Calculated properties

Crystal & Symmetry & Case & Theory & Result & experimental value \\
\hline
Ga$_6$N$_5$P & R3 & neutral $\mathrm{V_{N}}$ (site 3 of 3), 24-atom simulation cell & HSE06 & calculated widest gap near the Fermi level 1.464 eV; calculated gap between filled and empty levels 0.514 eV; net spin moment of the cell 1 μB; largest spin moment on one atom 0.120 μB & - \\
SrBiO2Br & P21/m & - & HSE06 & calculated widest gap near the Fermi level 4.624 eV; calculated gap between filled and empty levels 4.624 eV & - \\
ordered Ga$_{0.6}$Al$_{0.4}$Sb & C2 & - & TASK & calculated widest gap near the Fermi level 1.526 eV; calculated gap between filled and empty levels 1.526 eV & Ga0.6Al0.4Sb (alloy, F-43m): band gap = 1.16 eV (300 K, cast ingot, p-type 8.6e17 to 2.8e18 cm-3, optical) \\
ordered ZnS$_{0.2}$Te$_{0.1}$Se$_{0.7}$ & P1 & far configuration & GW (G₀W₀@r²SCAN) & calculated widest gap near the Fermi level 2.462 eV; calculated gap between filled and empty levels 2.462 eV & - \\
ScZn3InO6 & R3m & neutral Zn vacancy (site 3 of 3), 33-atom cell & r²SCAN & calculated widest gap near the Fermi level 1.841 eV; calculated gap between filled and empty levels 0.000 eV & - \\
MgPb$_3$S$_4$ & C2/m & $\mathrm{As_{S}}$ (site 4 of 5), sublattice concentration 1/24 & SCAN+rVV10 & calculated widest gap near the Fermi level 0.233 eV; calculated gap between filled and empty levels 0.000 eV & - \\
PbCdS$_2$ & P1 & - & PBEsol+U & calculated widest gap near the Fermi level 0.838 eV; calculated gap between filled and empty levels 0.838 eV & - \\
ordered Sn$_{0.5}$Si$_{0.5}$O$_2$ & Cmmm & $\mathrm{S_{O}}$ (3-fold site), sublattice concentration 1/16 & HSE06 & calculated widest gap near the Fermi level 2.935 eV; calculated gap between filled and empty levels 2.935 eV & - \\
ZrNCl & - & sheet & HSE06 & calculated widest gap near the Fermi level 2.921 eV; calculated gap between filled and empty levels 2.921 eV & - \\
LiSb$_3$O$_8$ & P2$_1$/c & neutral $\mathrm{V_{O}}$ (site 1 of 4), 48-atom simulation cell & TASK & calculated widest gap near the Fermi level 2.285 eV; calculated gap between filled and empty levels 2.285 eV & - \\
Sc2MnS4 & C2/m & Fe substituting for Mn, 1 in 4 & r²SCAN+rVV10 & calculated widest gap near the Fermi level 0.584 eV; calculated gap between filled and empty levels 0.584 eV & - \\
Li2SnS3 & C2/c & neutral Sn vacancy (site 2 of 2), 24-atom cell & r²SCAN+rVV10 & calculated widest gap near the Fermi level 1.118 eV; calculated gap between filled and empty levels 0.000 eV & undoped Li2SnS3 (monoclinic, C2/c): band gap = 2.38 eV \\